First-principles data

* monoclinic PS₅Zr₄ (space group C2/m): r2SCAN average volume of zirconium atoms by Bader partitioning 13.0 Å³, average volume of phosphorus atoms by Bader partitioning 22.9 Å³, average volume of sulfur atoms by Bader partitioning 27.4 Å³
* triclinic Na₂HPO₄·H₂O (space group P1̄): r2SCAN average volume of sodium atoms by Bader partitioning 8.5 Å³, average volume of hydrogen atoms by Bader partitioning 1.6 Å³, average volume of phosphorus atoms by Bader partitioning 2.9 Å³, average volume of oxygen atoms by Bader partitioning 17.0 Å³